| Compound | Space group | System | Functional | Remark | Result |
|---|---|---|---|---|---|
| ScMn6GaGe5 | P-6m2 | neutral Mn-on-Ge antisite (site 3 of 4), 39-atom cell | HSE | - | mean density of states in a window of roughly ±0.4 eV centred on E$_F$ 0.355 states/eV per atom; spin polarisation in the vicinity of the Fermi level -28.62 %; total magnetization of the cell 65.09 μB; highest spin moment of any atom 4.115 μB |
| Hf3TiSe5Te3 | P3m1 | Cl substituting for Se (site 5 of 5), 20% Cl | rVV10 | - | mean density of states in a window of roughly ±0.4 eV centred on E$_F$ 0.451 states/eV per atom |
| MnAu$_2$Al | P4/mmm | neutral point defect V$_{\mathrm{Mn}}$, supercell of 32 atoms | r²SCAN | not the ground state | mean density of states in a window of roughly ±0.4 eV centred on E$_F$ 0.387 states/eV per atom; spin polarisation in the vicinity of the Fermi level -25.06 %; total magnetization of the cell 29.86 μB; highest spin moment of any atom 4.307 μB |
| Ca$_4$PtBiO | I4mm | - | HISS | - | mean density of states in a window of roughly ±0.4 eV centred on E$_F$ 0.262 states/eV per atom |
| A15 Ti$_3$Pt | - | point defect Co$_{\mathrm{Pt}}$, site fraction 1/8 | HSE | - | mean density of states in a window of roughly ±0.4 eV centred on E$_F$ 0.886 states/eV per atom |
| SrGaBi | Pnma | - | optB88-vdW | - | mean density of states in a window of roughly ±0.4 eV centred on E$_F$ 0.199 states/eV per atom |
| Nb$_3$Ir | Pm$\bar{3}$n | - | r2SCAN+rVV10 | - | mean density of states in a window of roughly ±0.4 eV centred on E$_F$ 0.668 states/eV per atom |
| CaRhN | P4$_2$/mmc | point defect Ir$_{\mathrm{Rh}}$, site fraction 1/8 | AM05 | - | mean density of states in a window of roughly ±0.4 eV centred on E$_F$ 0.410 states/eV per atom |
| ordered Ni$_2$Ge$_{0.5}$Si$_{0.5}$ | P4mm | neutral point defect V$_{\mathrm{Ni}}$ (5-fold site), supercell of 24 atoms | r²SCAN | - | mean density of states in a window of roughly ±0.4 eV centred on E$_F$ 0.307 states/eV per atom |
| NbW6Mo | P4/mmm | Sc substituting for Nb, 1 in 4 | HSE | - | mean density of states in a window of roughly ±0.4 eV centred on E$_F$ 0.328 states/eV per atom |
| cubic perovskite SrFeO$_3$ | Pm$\bar{3}$m | point defect In$_{\mathrm{Fe}}$, site fraction 1/7 | GGA-PBEsol | - | mean density of states in a window of roughly ±0.4 eV centred on E$_F$ 0.227 states/eV per atom; spin polarisation in the vicinity of the Fermi level -32.82 %; total magnetization of the cell 20.02 μB; highest spin moment of any atom 2.577 μB |
| BaAu$_4$In$_6$ | P$\bar{6}$m2 | - | HISS | doubtful | mean density of states in a window of roughly ±0.4 eV centred on E$_F$ 0.330 states/eV per atom |
| SrCo$_6$S$_8$ | R$\bar{3}$ | neutral point defect V$_{\mathrm{Co}}$, supercell of 30 atoms | r2SCAN-L | doubtful: the average over energy may be far from the value at the Fermi level itself, and can even change the other way | mean density of states in a window of roughly ±0.4 eV centred on E$_F$ 0.610 states/eV per atom |
| Sr$_2$RuRhSi$_2$ | P$\bar{4}$m2 | - | GGA-PBEsol | - | mean density of states in a window of roughly ±0.4 eV centred on E$_F$ 0.524 states/eV per atom |
| TiCo6Al5 | Cmmm | neutral Al vacancy (site 3 of 3), 36-atom cell | vdW-DF2 | - | mean density of states in a window of roughly ±0.4 eV centred on E$_F$ 0.485 states/eV per atom |
| Nb$_8$N | P4$_2$/mnm | point defect Ta$_{\mathrm{Nb}}$ (14-fold site), site fraction 1/32 | AM05 | - | mean density of states in a window of roughly ±0.4 eV centred on E$_F$ 0.905 states/eV per atom |
| ordered Mg$_{1.5}$Zn$_{1.5}$PdAu$_2$ | Imm2 | - | OFR2 | - | mean density of states in a window of roughly ±0.4 eV centred on E$_F$ 0.291 states/eV per atom |
| Hf3Si2 | P4/mbm | Nb substituting for Si, 1 in 12 | HSE | - | mean density of states in a window of roughly ±0.4 eV centred on E$_F$ 0.461 states/eV per atom |
| TiZr$_4$In | P2/m | - | HSE | - | mean density of states in a window of roughly ±0.4 eV centred on E$_F$ 0.926 states/eV per atom |
| 2H-TaS$_2$ | - | - | HSE06+D3(BJ) | doubtful: the cell's symmetry or starting geometry may have kept it from a lower structure | mean density of states in a window of roughly ±0.4 eV centred on E$_F$ 0.535 states/eV per atom |
| Ta$_2$VFe$_3$ | R$\bar{3}$m | - | optPBE-vdW | - | mean density of states in a window of roughly ±0.4 eV centred on E$_F$ 1.253 states/eV per atom; spin polarisation in the vicinity of the Fermi level -13.03 %; highest spin moment of any atom 1.170 μB |
| YPd$_2$Al | P6$_3$/mmc | - | LAK | - | mean density of states in a window of roughly ±0.4 eV centred on E$_F$ 0.523 states/eV per atom |
| InAl$_5$P$_3$As$_3$ | P3m1 | - | MS2 | - | mean density of states in a window of roughly ±0.4 eV centred on E$_F$ 0.207 states/eV per atom |
| Sc$_4$PdGa$_3$ | Pmm2 | neutral point defect V$_{\mathrm{Ga}}$ (site 3 of 3), supercell of 32 atoms | GGA-PBEsol | - | mean density of states in a window of roughly ±0.4 eV centred on E$_F$ 0.844 states/eV per atom |